First-principles data

At the r²SCAN+rVV10 level, W substituted at Ni sites of the NiAl(110)/graphene bilayer coincidence interface (one solute atom per 1.04 nm², matched at 9:20 surface cells, rotated by 30°, graphene strained by 0.8% and -1.2%) (remark: not checked against measurements; an idealized interface, with no sites tried inside the graphene) shows a ΔE_FS of a substitutional solute, bulk NiAl site to NiAl fracture surface (negative if bound) of -0.08 eV.
According to r2SCAN, Mo in place of Al at the NiAl(110)/Ta(110) (bcc) coincidence interface (one solute atom per 0.70 nm², matched at 2:3 surface cells, rotated by 0°, Ta strained by 0.1% and 0.1%) (remark: not checked against measurements; an idealized interface, with no sites tried inside the Ta; the conductor would break within itself first) has a free-surface segregation energy of a solute on the Ta fracture surface relative to substitution in bulk NiAl, negative if bound of 1.38 eV.